Calculated properties

Crystal, Space group, Functional, Net moment [μB per atom]
ClCs, Cmmm, PBE, 0.00